According to HSE06 on r2SCAN geometries, a Ga atom (neighbours O at 1.91, 1.93, 2.05, 2.07 and 2.13 Å; H at 1.62 Å; nearest metal In at 2.97 Å; 1.62 Å from the defect) at an O vacancy holding one H (charge -1; as H on metal; the missing O was bonded to 3 In and 1 Ga; nearest metals In at 1.6 Å, In at 1.8 Å, In at 2.2 Å, Zn at 3.5 Å and Ga at 3.6 Å) in InGaZnO4 in the amorphous phase (remark: such values missed their lab check; a learned potential made the glass; metals trap two of the electrons, and in HSE06 such forms are almost never as stable as charge +1; the sign means little, as η is near 1) has a C_Q (e²qQ/h) of ⁷¹Ga of 19.5 MHz and an electric field gradient asymmetry parameter of 0.94.